DFT results

We ran GFN1-xTB (tight binding) on Si11C (space group Cm) (+3% shear strain between [010] and [001]) and found that its DOS near E_F (about ±0.4 eV) is 0.113 states/eV per atom, its strain-induced change in total energy is 1.248 meV per atom and its τ is 0.877 GPa. When rhombohedral ordered MgTi₀.₅Hf₀.₅O₃ (space group R3) is calculated with PBE (remark: doubtful), the conduction-band effective mass is 4.04 m_0. When monoclinic Ag3 Bi2 In2 (space group C2/m) is calculated with PET-OMat-S (machine-learned potential), the bulk modulus B is 50 GPa. We ran WC on cubic P4 Tl1 Y3 Zn1 (space group P4̄3m) (-1.6% biaxial strain parallel to (001)) and found that its strain-induced change in total energy is 2.874 meV per atom and its average in-plane normal stress (+ tensile, − compressive) is -1.023 GPa. We ran r2SCAN on ScBN2 (space group P3m1) and found that its hole conductivity effective mass (directional harmonic mean) is 1.167 m_0. We ran vdW-DF-cx on orthorhombic Hf1 N1 Zr1 (space group Cmmm) ([010] axis strained uniaxially by -2%) and found that its DOS near E_F (about ±0.2 eV) is 0.465 states/eV per atom, its strain-induced change in total energy is 6.303 meV per atom and its stress along the uniaxial loading direction (positive for tension) is -6.577 GPa. When hexagonal Re1 S2 Te2 V1 (space group P6̄m2) (at a pressure of 1 GPa) is calculated with LDA (remark: doubtful: the smearing may have much effect on the result), the net spin moment is 0.00 μ_B/atom. When tetragonal ordered PbHf₀.₅Ti₀.₅O₃ (space group P4/mmm) is calculated with LDA, the hole conductivity effective mass (directional harmonic mean) is 0.431 m_0.